Simulation summary

K2CdThO4 (space group P2/m) by r²SCAN => calculated least direct gap 3.17 eV